Calculated properties

Within r²SCAN on HSE06 geometries, a gold-for-hafnium substitution (Au(Hf)) in ZrHfO₄ in Pc (polar orthorhombic phase, Hf and Zr in alternate (001) planes, charge 0, spin 1/2, about C1 symmetry, nucleus: O with 2 Zr at 2.06 to 2.13 Å and 1 Au at 2.20 Å, with the most spin) is found to have a C_Q(¹⁷O) of -8.19 MHz and a spin density integrated over the atom's Voronoi cell of 0.400 electrons.

Within r²SCAN on HSE06 geometries, Ni on Ge's site in rutile GeO2 in P42/mnm (charge -1, spin 1/2, about D2h symmetry, nucleus: O with 3 Ge at 1.86 to 1.89 Å, 4.38 Å from the atom with the most spin, mean of 2 alike) is found to have a C_Q(¹⁷O) of 7.65 MHz and a spin density integrated over the atom's Voronoi cell of 0.008 electrons.

Within r²SCAN on HSE06 geometries, an yttrium-for-hafnium substitution (Y(Hf)) in hafnon (HfSiO₄) (charge 0, spin 1/2, about C1 symmetry, nucleus: O with 1 Si at 1.66 Å and 2 Hf at 2.20 to 2.28 Å, 2.31 Å from the atom with the most spin) (remark: the defect's images may have set the spin's place) is found to have a C_Q(¹⁷O) of 3.81 MHz and a spin density integrated over the atom's Voronoi cell of 0.316 electrons.

A complex of copper at an interstitial site and a calcium-for-aluminum substitution (Cuᵢ–Ca(Al)) in α-Al₂O₃ in R-3c (charge +2, spin 1, about C1 symmetry, nucleus: O with 1 Cu at 1.92 Å and 4 Al at 1.95 to 2.11 Å, 1.92 Å from the atom with the most spin) was studied in r²SCAN on HSE06 geometries, where its C_Q(¹⁷O) equals -3.58 MHz and its spin density integrated over the atom's Voronoi cell equals 0.165 electrons.